[PBEsol] Rh₃Cr (space group P6₃/mmc, no. 194): DOS near EF (about ±0.2 eV) = 0.998 states/eV per atom, degree of spin polarisation around EF = 23.63 %, max. atomic spin moment ms = 0.652 Bohr magnetons
[MVS] TiMo3 (space group Fm-3m): DOS near EF (about ±0.4 eV) = 0.799 states/eV per atom
[vdW-DF3-opt2] (100)-oriented Mo₂Ti₃WC₆ surface (space group C2/m, no. 12), 9.2 Å slab: DOS near EF (about ±0.2 eV) = 0.431 states/eV per atom
[r2SCAN+SOC] (101̄0)-oriented Hf₂N surface (space group P3̄m1, no. 164), 13.9 Å slab: surface energy σ = 2.78 J/m²
[HSE06+D3(BJ)] Pt₄SnS₁₀ (space group C2/m, no. 12), neutral sulfur vacancy defect (site 4 of 5), 30-atom supercell, referenced to the pure elements (remark: doubtful: it includes the strain energy of another functional's geometry): ΔEf = 2.70 eV
[PBEsol] V2IrC, (11-20) film, about 7 Å thick (on the ordered crystal's own axes): theoretical electronic band gap = 0.00 eV
[HSE06] PbAg₆Mg₅ (space group C2/m, no. 12): DOS near EF (about ±0.4 eV) = 0.236 states/eV per atom
[HSE06+D3(BJ)] Au₄FBr₃ (space group Cmm2, no. 35), neutral gold vacancy defect (next to 1 F), 32-atom supercell (remark: doubtful: the run may have ended in a false, metastable or unconverged electronic or spin state): theoretical largest gap near EF = 1.989 eV, theoretical HOMO-LUMO energy gap ΔEHL = 0.000 eV